First-principles data

[ωB97X-D3(BJ)] reaction of WF3I3 with HI to form WF2I4 and HF in the gas phase: internuclear separation of the reacting W–F bond in the first reactant = 1.84 Å, Mayer bond order (MBO) of the reactive W–F bond in the first reactant = 1.09, Hirshfeld charge of W in the first reactant = 0.61 e, length of the hydrogen–iodine bond that reacts in the second reactant = 1.61 Å, Mayer bond order of the reacting H-I bond in the second reactant = 0.99
[ωB97X-D3(BJ)] the reactant complex of the gas-phase ligand exchange WH3F3 + AlH3 → WH4F2 + AlH2F, singlet: r(W–F) of the scissile bond = 1.83 Å, tungsten-fluorine bond order from Mayer analysis for the bond that the reaction breaks = 1.11, r(Al–H) of the scissile bond = 1.72 Å, aluminum-hydrogen bond order from Mayer analysis for the bond that the reaction breaks = 0.52, tungsten–hydrogen distance for the bond that the reaction forms = 1.94 Å, W-H Mayer bond order (bond formed by the reaction) = 0.36
[ωB97X-D3(BJ)] reactant-side complex (gas-phase ligand exchange, WH(O)F3 + AlH3 → WH2(O)F2 + AlH2F), singlet: r(W–F) of the scissile bond = 1.84 Å, tungsten-fluorine bond order from Mayer analysis for the bond that the reaction breaks = 1.09, r(Al–H) of the scissile bond = 1.79 Å, aluminum-hydrogen bond order from Mayer analysis for the bond that the reaction breaks = 0.31, tungsten–hydrogen distance for the bond that the reaction forms = 1.85 Å, W-H Mayer bond order (bond formed by the reaction) = 0.62